interstitial H in amorphous SnO2 (156-atom sample no. 2, Fermi level at the conduction band minimum, against ½H2) was studied in HISS (remark: a learned potential made the glass; not checked against measurements; includes a lasting rearrangement of the glass), where its lowest formation energy over all sites for a hydroxyl next to two trapped electrons at charge -1 equals -1.00 eV.

The complex formed by magnesium at the hafnium position and an oxygen vacancy in monoclinic hafnium oxide (O site surrounded by 3 Hf atoms averaging 2.08 Å away, m_tot(q = 0) = 0 μB, m_tot(q = -1) = 1 μB, q = 0 not in its ground-state configuration) was studied in r²SCAN (remark: the host also self-traps holes; such barriers missed their lab check, and real ones can be far lower), where its classical hole capture barrier at charge -1 from the configuration coordinate diagram equals 1.46 eV and its ΔE_b for h⁺ capture (Marcus), initial charge state -1 equals 1.38 eV.

Within RPBE on rescaled r²SCAN geometries, a freestanding 0.57-nm-thick (001)-oriented thin film of tantalum phosphide in I4₁md (asymmetric slab of 4 atomic layers, ordered O adlayer (9 atoms/nm²) on the Ta-terminated top surface, 300 K, transport along the lower-conductivity in-plane <100> direction) (remark: not checked against measurements; for the clean film: functionals differ widely on its moments) is found to have a ballistic conductance normalized to the clean-film value in the same crystallographic direction of 0.578.

the gas-phase dissociation SeH(NHtBu) → SeH + NHtBu was studied in PBE0-D3(BJ)//ωB97X-D3(BJ) (remark: not checked against measurements), where its bond dissociation energy D_0 equals 2.20 eV.

Within PW6B95-D3(BJ)//ωB97X-D3(BJ), the bimolecular gas-phase exchange TiF₄ + GeH₄ → TiHF₃ + GeH₃F (remark: not checked against measurements) is found to have a ΔH_r(T = 298 K) of 140.7 kJ/mol.

Within r²SCAN+rVV10, a bilayer of GaSe-type GaInTe2 (Te-Ga-In-Te from the bottom) on GaSe-type GaInTe2 (Te-In-Ga-Te from the bottom) sliding from AbbA BccB to AbbA CaaC stacking (sites lettered from the bottom, anions in capitals) (remark: not checked against measurements; the shear stress is rough) is found to have a peak interlayer shear stress τ_max of 295 MPa.

interstitial boron (B) at the metastable coincident interface between N-terminated WC-type TaN(0001) and Al-terminated θ-CuAl₂(001) (Γ = 1/1.08 atoms/nm², 3:15 interface supercell, twisted by 15°, TaN lattice strained 0.1% and -3.7%) was studied in r²SCAN (remark: this method missed its lab check; an idealized interface, with no sites tried inside the TaN; the clean interface may be only metastable; a lower structure may exist; the fracture surfaces are metastable; the conductor would break within itself first), where its Rice-Wang embrittlement energy per solute atom, signed negative for embrittlers and positive for cohesion enhancers, solute ending up on the CuAl₂ fracture surface equals -0.17 eV and its shift in the work of separation per unit interface area due to segregation, for cleavage leaving the solute on CuAl₂ equals -0.03 J m-2.

Within harmonic transition-state theory on optB88-vdW//rev-vdW-DF2, the reaction MoCp(CO)2* → Mo(CO)2* + (Cp)* on Mo(110) precovered with 11.4 O per nm² (periodic surface cell of 1.75 square nanometres) (remark: the same calculation in rev-vdW-DF2 missed its lab check on clean surfaces' barriers; the layer rearranges into a higher form than its reference, and a lower one may exist; the layer has a lower arrangement that the search missed; the barrier may be far too high, as the path may not begin at the reactant's lowest pose; the surface itself rearranges; the saddle is mainly another motion than the bond's breaking) is found to have a common logarithm of the rate constant of the back reaction in s⁻¹ per site, at 300 °C and unit coverages of 2.4.

Within r²SCAN+rVV10, the band of the bend of OH bonded to Al (one mode per cell) on hydroxylated (0001) surface of α-Al₂O₃ at OH coverages of 5.1 nm⁻² (terminal) and 5.1 nm⁻² (bridging) (slab model with a cell area of 1.4 nm²) (remark: not checked against measurements) is found to have an IR intensity per cell from the dynamic dipole normal to the surface of 490 km/mol.

GaP (space group F-43m) doped with 7.7×10²⁰ cm⁻³ Te occupying 3.12% of the P sublattice (neutral dopants on a regular lattice, r2SCAN cell of the dopant-free crystal, SOC off) was studied in r²SCAN (remark: not checked against measurements), where its VBM shift upon doping, with host-core alignment equals -0.031 eV, its band-unfolding weight of the VBM state equals 99 %, its Te character of the VBM equals 3.4 %, its change in CBM energy due to doping, with the host atom cores as reference equals -0.069 eV, its spectral weight retained by the conduction band edge equals 94 % and its Te character at the bottom of the conduction band equals 2.7 %.

Vanadium at the gallium position in IGZO in P2/m (Ga and Zn ordered in rows, charge 0, spin 1, about Cs symmetry, nucleus: Ga with 5 O at 1.87 to 2.15 Å, 3.09 Å from the atom with the most spin) was studied in r²SCAN on HSE06 geometries, where its ⁶⁹Ga quadrupole coupling constant equals 7.71 MHz and its net spin within the atom's Voronoi cell equals 0.009 electrons.

The reaction Si-O + CH3OH → Si-OCH3 + H-O of one molecule with one Si-O bond in Si₃₀C₁₀O₅₅H₃₀ model of organosilicate glass (SiCOH) with a methyl-to-silicon ratio of 1:3 (one typical bond, r = 1.64 Å, θ(Si–O–Si) = 132°, nearest neighbors of attacked Si: 3 O and 1 C, of leaving O: 2 Si) was studied in rev-vdW-DF2 on r²SCAN+rVV10 geometries (remark: not checked against measurements; the glass is a bond-switching model), where its E(pre-reaction complex) − E(empty glass) − E(free molecule) equals -0.39 eV.